compound & case & functional & remark & base-10 logarithm of the reaction probability per incident gas molecule at 300 °C, if not blocked by the layer \\
\hline
reaction MoH2Cp2* → MoH2(cyclo[CCHCHCHCH])(Cp)* + H* on Mo(110) precovered with 11.4 O per nm² & periodic surface cell of 1.75 square nanometres & harmonic transition-state theory on RPBE//rev-vdW-DF2 & the layer has a lower arrangement that the search missed; the barrier may be far too high, as the path may not begin at the reactant's lowest pose; may be too fast, as any rise to the separated fragments isn't counted & -14.1 \\